DFT results

r²SCAN predicts that ordered Hf$_{0.125}$Ti$_{0.875}$N in Fm$\bar{3}$m has a mean atomic volume of 10 Å^3/atom.
HSE gives BiZrO$_{4}$ in P$\bar{1}$ a ΔH$_{f}$ of -2.2 eV per atom.
r2SCAN, averaged at 300 K, over all directions predicts that Sr2GeS4 in Ama2 has an average hole effective mass of 2.03 m_e.
r2SCAN+rVV10 predicts that the (010) surface of Cu2CdSnTe3S in Cm has a γ$_{surf}$ of 0.6 J m-2.